DFT results

DFT-PBE predicts that the (0001) facet of hcp Co (d_slab = 10.1 Å) has a work function of 4.94 eV. Measurements on it find a work function of 5.2 eV (single crystal, (0001) face, angle-resolved photoemission).

DFT (LDA) predicts that a 2D slab of ordered TiNCl0.5Br0.5 (R3m) (thickness of 3 layers) has a cleavage energy of 0.24 J/m2.

rev-vdW-DF2 gives the Br_{Te} defect (next to 6 Ge) in Sc2Ge2Te5 (P-3m1) (1 out of 20) a substitutional energy of 0.27 eV.

HSE03 gives TiNiSi (F-43m) a calculated E_gap of 0.87 eV.

DFT-r2SCAN predicts that ordered Ga0.5Al0.5As (Cm) (remark: doubtful: it includes the strain energy of another functional's geometry) has a ΔEf of -0.53 eV per atom.

PBE+D3(BJ) predicts that a 2D slab of AsNbS4 (Cm) (thickness of 2 layers) has an average distance from each atom to its closest neighbor of 2.392 Å, a z_max − z_min of the atomic positions of 9.179 Å and an average spacing between adjacent layers of 5.906 Å.

HSE06@PBE predicts that the (11-20) facet of ordered In0.5Al0.5Sb (R3m) (d_slab = 6.8 Å) has an ionisation energy of 5.03 eV.

DFT-PBE predicts that ordered VSn0.25Ge0.75H (P-6m2) has an average volume per atom of 11.2 Å³ per atom.

DFT (LDA) gives the (11-20) facet of ordered Mg0.5Cd0.5Se (P3m1) (d_slab = 4.3 Å) an electron affinity of 3.69 eV.

PET-OMat-S (machine-learned potential) predicts that a 2D slab of PdNb2Se3S3 has a mixing energy relative to isostructural PdNb2S6 and PdNb2Se6 sheets of 0.227 meV/atom.

DFT-PBEsol predicts that a neutral O vacancy (next to 1 Mo) in WMoO6 (P4mm) (32-atom cell) has a mean radial displacement of the defect's first coordination shell (positive outward) of 0.472 Å and a largest displacement of a host atom of 0.472 Å.

SevenNet-l3i5 (machine-learned potential) gives ZrVWC2 (R3m) a Hill-averaged shear modulus GH of 94.47 GPa, an isotropic Young's modulus in the Voigt–Reuss–Hill (VRH) scheme of 247.9 GPa, a C11 of 336.0 GPa, a C12 of 120.3 GPa, a C13 of 184.1 GPa and a C33 of 339.9 GPa.

DFT-r2SCAN gives the Zr_{Na} defect in NaCu2 (Fd-3m) (1 out of 8) a near-Fermi-level density of states (DOS, window half-width ≈ 0.4 eV) of 0.362 states/eV per atom.

DFT-PBE predicts that the (11-20) facet of ordered In0.5Al0.5As0.5Sb0.5 (P3m1) (d_slab = 6.4 Å) has an ionisation energy of 4.81 eV.

PBE+D3(BJ) predicts that a 2D slab of NbS2 (P6_3mc) (thickness of 2 layers) has a cleavage energy of 0.59 J/m2.

DFT-PBE gives the (11-20) facet of WC-type MoP (d_slab = 9.7 Å) a work function of 4.55 eV.

DFT-PBE gives the H_{O} defect in Cu2OSe (P-4m2) ((001) biaxial strain ε∥ = -1.6% (ordered-cell indexing), 25% H) a unit-cell edge length a of 3.200 Å, a cell length c of 5.940 Å, an average distance from the dopant site to its 4 nearest neighbors of 1.834 Å and a volume change per atom of -0.462 %.

DFT (LDA) predicts that the (1 0 0) facet of PbSn4Se5 (I4/mmm) (d_slab = 8.5 Å) (remark: doubtful: it includes the strain energy of another functional's geometry) has a surface energy per unit area of 0.46 J/m2.

PBE+D3(BJ) gives a 2D slab of BiSbSe2Te (R3m) (thickness of 2 layers) an ionisation energy of 5.29 eV.

DFT (LDA) gives a neutral Co-on-Ni antisite (site 2 of 2) in CoNi3Si8 (Pmmm) (24-atom cell, from the pure elements) (remark: doubtful: it includes the strain energy of another functional's geometry) a defect formation energy of -0.55 eV.

DFT-PBEsol predicts that the (0 1 0) facet of Na2MnCl4 (Pbam) (d_slab = 5.9 Å) has an average distance from each atom to its closest neighbor of 2.525 Å, a vertical distance between the film's topmost and bottommost nuclei of 4.360 Å and a separation of the closest pair of atoms of 2.420 Å.

r2SCAN+rVV10 predicts that SiGe7 (P-43m) has a calculated E_gap of 0.45 eV.

PET-MAD-S 1.6 (machine-learned potential) gives ordered HgS0.5Se0.5 (P3m1) a C44 of 12.22 GPa, a Poisson's ratio from the Hill-averaged bulk and shear moduli of 0.370, a polycrystalline longitudinal elastic wave velocity vl of 3.008 km s⁻¹, a polycrystalline transverse sound velocity of 1.367 km s⁻¹ and a Debye temperature ΘD from the average sound velocity of 151.2 K.

r2SCAN+D3(BJ) predicts that a 2D slab of ordered Sn0.5Ge0.5SSe (P2/m) (1 monolayer) has an ionisation energy of 6.08 eV.